Calculated properties

CdGaSbTe (R3m), +2.25% biaxial strain in the (0001) plane by DFT-PBEsol -> energy relative to the unstrained structure 7.821 meV/atom, average in-plane stress (tensile positive) 1.821 GPa